PBE0 run on SnSrSe₂ (P4/mmm) (remark: doubtful: it includes the strain energy of another functional's geometry) finished: E_mix (ref. SnSe and SrSe, both Fm-3m) = 92.59 meV/atom
PBEsol run on Sr3SnSe4 (Pm-3m) (remark: doubtful: the cell and its end members may not have kept one structure) finished: E_mix (ref. SnSe and SrSe, both Fm-3m) = 14.86 meV/atom